Simulation summary

r2SCAN predicts that an In atom (bonded to 5 O at 2.07 to 2.28 Å) in amorphous InGaZnO4 of low density (5.53 g/cm³) (defect-free, quenched sample 8) (remark: such values missed their lab check, which had only other elements; a learned potential made the glass) has a quadrupole coupling C_Q of ¹¹⁵In of -253 MHz and a field-gradient asymmetry η of 0.78.